First-principles data

With r2SCAN+U, we obtain for MnP4O12 (P21) a hole mass (along b) of 14 m_e and a hole mass (at 4° from a) of 38 m_e.

Calculations on C8H7ClO2 (P21/c) with r2SCAN+rVV10 yield a hole mass (along c) of 4.3 m_e, a hole mass (along b) of 27 m_e and a hole mass (normal to the bc plane) of 31 m_e.